GeC in P63/mmc / r²SCAN+D3(BJ) / density of states within about 0.2 eV of the Fermi level: 0.220 states/eV per atom / mean Fermi velocity: 6.733 10⁵ m/s / energy relative to the Imm2 structure: 543.0 meV/atom
PbTaO3 in Pm-3m, cubic, under 20 GPa pressure / PBE / lattice constant a: 3.966 Å / density: 11.61 g/cm³ / mean distance to the nearest neighbour: 2.148 Å